Calculated properties

* AuBr, sheet: HSE06 EA 3.03 eV